Calculated properties

Li on In's site in ZnInGaO4 (space group R3m) (ordered model, charge -2, no free-carrier scattering, 1e20 defects/cm³) was studied in PBEsol (partly with r²SCAN force constants) + T-matrix and Boltzmann transport (remark: the same calculation in r2SCAN missed its lab check on dopants that give free carriers; the defect's scattering is probably a little low; the real, disordered material conducts heat much less well; rough, as an atom is too loosely held to be harmonic), where its κL ∥ c at 300 K equals 14.4 W/(m K).

Iron at the silicon position in 4H-carborundum (space group P6₃mc) (4H polytype, hexagonal (h) Si site, charge +2, 2 unpaired electrons, no free-carrier scattering, 1e20 defects/cm³) was studied in r²SCAN + T-matrix and Boltzmann transport (remark: this method missed its lab check on dopants that give free carriers; the defect's scattering is probably a little low; leaves out scattering by the defect's spin or reorientation), where its lattice thermal conductivity perpendicular to the c axis at 300 K equals 239 W/(m K) and its κL ∥ c at 300 K equals 212 W/(m K).

Interstitial N in α-Al2O3 (space group R-3c) (charge +3, no free-carrier scattering, 1e20 defects/cm³) was studied in PBEsol (partly with r²SCAN force constants) + T-matrix and Boltzmann transport (remark: the same calculation in r2SCAN missed its lab check on dopants that give free carriers; the defect's scattering is probably a little low), where its lattice thermal conductivity perpendicular to the c axis at 300 K equals 26.2 W/(m K) and its κL ∥ c at 300 K equals 27.0 W/(m K).

Within PBEsol (partly with r²SCAN force constants) + T-matrix and Boltzmann transport, Ga on Sn's site in rutile SnO2 (space group P42/mnm) (charge +1, no free-carrier scattering, 1e20 defects/cm³) (remark: the same calculation in r2SCAN missed its lab check on dopants that give free carriers; the defect's scattering is probably a little low) is found to have a lattice thermal conductivity perpendicular to the c axis at 300 K of 23.2 W/(m K) and a κL ∥ c at 300 K of 31.3 W/(m K).

Selenium at the nitrogen position in beta-trisilicon tetranitride (2c (on the threefold axis) N site, charge -1, no free-carrier scattering, averaged over directions) was studied in PBEsol (partly with r²SCAN force constants) + T-matrix and Boltzmann transport (remark: the same calculation in r2SCAN missed its lab check on dopants that give free carriers; the defect's scattering is probably a little low; may not be converged in the phonon mesh; this method makes the pure crystal's conductivity far too high), where its lattice thermal conductivity at 300 K for a defect concentration of 1 × 10¹⁷ cm⁻³ equals 162 W/(m K), its κph (T = 300 K, n_def = 1 × 10¹⁸ cm⁻³) equals 157 W/(m K), its lattice thermal conductivity κl (300 K, 1e19 defects/cm³) equals 126 W/(m K) and its lattice thermal conductivity κL (300 K, 1e20 defects/cm³) equals 61.3 W/(m K).

Within r²SCAN + T-matrix and Boltzmann transport, C on N's site in wurtzite AlN (space group P63mc) (charge +5, C relaxed off the site, like an interstitial beside a vacancy, no free-carrier scattering, 1e20 defects/cm³, averaged over directions) (remark: this method missed its lab check on dopants that give free carriers) is found to have a lattice thermal conductivity at 300 K with defect scattering from the mass difference only of 343 W/(m K).

Within r²SCAN + T-matrix and Boltzmann transport, nitrogen at the oxygen position in alpha-gallia (charge +5, N relaxed off the site, like an interstitial beside a vacancy, no free-carrier scattering, 1e20 defects/cm³, averaged over directions) (remark: this method missed its lab check on dopants that give free carriers) is found to have a lattice thermal conductivity at 300 K with defect scattering from the mass difference only of 16.3 W/(m K).

Within PBEsol (partly with r²SCAN force constants) + T-matrix and Boltzmann transport, manganese at the gallium position in α-gallium(III) nitride (charge +2, 2 unpaired electrons, no free-carrier scattering, 1e20 defects/cm³, averaged over directions) (remark: the same calculation in r2SCAN missed its lab check on dopants that give free carriers; leaves out scattering by the defect's spin or reorientation; the change in the bonds probably reaches beyond the atoms calculated; from a small supercell, whose images affect the defect strongly) is found to have a lattice thermal conductivity at 300 K with defect scattering from the mass difference only of 206 W/(m K).